Na₃NpO₄(OH)₂·6H₂O [C2/c] was studied in r2SCAN+rVV10 shifted to the HSE06 gap, where its index of refraction along a at a wavelength of 589 nm equals 1.58, its n_b(589 nm) equals 1.67 and its refractive index along c* at a wavelength of 589 nm equals 1.73.

Within r2SCAN+rVV10 shifted to the HSE06 gap, CsBaZnBr5 [C2/c] is found to have a RI at 589 nm (almost normal to the bc plane) of 1.72, a refractive index (589 nm, 3° from c) of 1.73 and a n_b(589 nm) of 1.74.

SrPdCr₂O₈ [P3̄] was studied in r2SCAN shifted to the HSE06 gap, where its n_⊥c (λ = 589 nm) equals 2.56 and its n_c(589 nm) equals 2.40.

NaSmP₄O₁₂ [P2₁/c] was studied in r2SCAN shifted to the HSE06 gap, where its n_b(589 nm) equals 1.60, its index of refraction along a at a wavelength of 589 nm equals 1.60 and its refractive index along c* at a wavelength of 589 nm equals 1.63.

Within r2SCAN shifted to the HSE06 gap + spin-orbit coupling, Cs₂TlCl₃ [R3̄c] is found to have a n_⊥c (λ = 589 nm) of 1.78 and a n_c(589 nm) of 1.83.

La2MgHfO6 [P21/c] was studied in r2SCAN shifted to the HSE06 gap, where its refractive index (589 nm, 25° from c) equals 2.03, its n_b(589 nm) equals 2.04 and its n (λ = 589 nm, E at 10° to a) equals 2.06.

Within r2SCAN+rVV10 shifted to the HSE06 gap, C₁₃H₁₅Cl₂NO₂ [P1̄] is found to have a n (λ = 589 nm, E at 27° to a) of 1.58, a RI at 589 nm (vibration direction 27° from b) of 1.85 and a refractive index (589 nm, 39° from c) of 2.66.

Rb₂TlF₃ [C2/m] was studied in r2SCAN shifted to the HSE06 gap, where its refractive index along c* at a wavelength of 589 nm equals 1.66, its index of refraction along a at a wavelength of 589 nm equals 1.67 and its n_b(589 nm) equals 1.67.

Within r2SCAN+rVV10 shifted to the HSE06 gap, Rb₂K₅O₂Br₃ [I4/mmm] is found to have a n_⊥c (λ = 589 nm) of 1.69 and a n_c(589 nm) of 1.73.

Within r2SCAN+rVV10 shifted to the HSE06 gap, C₁₅H₁₄Cl₂FNO₃ [P1̄] is found to have a refractive index (589 nm, 39° from c) of 1.64, a n (λ = 589 nm, E at 34° to a) of 1.71 and a RI at 589 nm (vibration direction 24° from b) of 1.92.

Within r2SCAN shifted to the HSE06 gap, AuCrGeSe₃ [Cmcm] is found to have an index of refraction along a at a wavelength of 589 nm of 4.84, a n_b(589 nm) of 4.56 and a n_c(589 nm) of 5.05.

Within r2SCAN shifted to the HSE06 gap, LaCuS2 [Pnma] is found to have an index of refraction along a at a wavelength of 589 nm of 2.68, a n_b(589 nm) of 2.83 and a n_c(589 nm) of 2.80.

Within r2SCAN+rVV10 shifted to the HSE06 gap, Cs₂Na₂CeS₄ [C2/m] is found to have a refractive index (589 nm, 9° from c) of 2.18, a RI at 589 nm (almost normal to the bc plane) of 2.38 and a n_b(589 nm) of 2.46.

Within r2SCAN+rVV10 shifted to the HSE06 gap, Rb2ZrS4 [Pbca] is found to have an index of refraction along a at a wavelength of 589 nm of 2.47, a n_b(589 nm) of 2.32 and a n_c(589 nm) of 2.24.

Ba₂CrSe₄ [Pnma] was studied in r2SCAN+rVV10 shifted to the HSE06 gap, where its index of refraction along a at a wavelength of 589 nm equals 2.52, its n_b(589 nm) equals 2.36 and its n_c(589 nm) equals 2.57.

CsPaWO6 [Imma] was studied in r2SCAN shifted to the HSE06 gap, where its index of refraction along a at a wavelength of 589 nm equals 2.12, its n_b(589 nm) equals 2.13 and its n_c(589 nm) equals 2.12.

Within r2SCAN+rVV10 shifted to the HSE06 gap, CuInSnSe₄ [Imma] is found to have an index of refraction along a at a wavelength of 589 nm of 3.04, a n_b(589 nm) of 3.20 and a n_c(589 nm) of 3.31.

Within r2SCAN+rVV10 shifted to the HSE06 gap, C₁₆H₁₂BClN₂ [P2₁] is found to have a n (λ = 589 nm, E at 30° to a) of 1.86, a n_b(589 nm) of 2.05 and a refractive index (589 nm, 23° from c) of 2.25.

Sr₂ScWO₆ [P2₁/c] was studied in r2SCAN+U shifted to the HSE06 gap, where its n (λ = 589 nm, E at 51° to a) equals 1.82, its n_b(589 nm) equals 2.30 and its refractive index (589 nm, 16° from c) equals 2.72.

LiCaInN₂ [P2₁/c] was studied in r2SCAN shifted to the HSE06 gap, where its n_b(589 nm) equals 2.65, its refractive index at 589 nm nearly normal to the ab plane equals 2.68 and its n (λ = 589 nm, E at 8° to a) equals 2.87.

Within r2SCAN shifted to the HSE06 gap, LiBC₂O₄F₂ [Cmcm] is found to have an index of refraction along a at a wavelength of 589 nm of 1.38, a n_b(589 nm) of 1.66 and a n_c(589 nm) of 1.48.

RbK₂BiBr₆ [R3] was studied in r2SCAN shifted to the HSE06 gap + spin-orbit coupling, where its n_⊥c (λ = 589 nm) equals 1.95 and its n_c(589 nm) equals 1.94.

Li₄CuNi₃O₈ [C2/m] was studied in r2SCAN+U shifted to the HSE06 gap, where its n (λ = 589 nm, E at 22° to a) equals 2.41, its refractive index (589 nm, 11° from c) equals 2.82 and its n_b(589 nm) equals 3.04.

KLiB₂Br₈ [R3̄] was studied in r2SCAN+rVV10 shifted to the HSE06 gap, where its n_⊥c (λ = 589 nm) equals 1.87 and its n_c(589 nm) equals 1.86.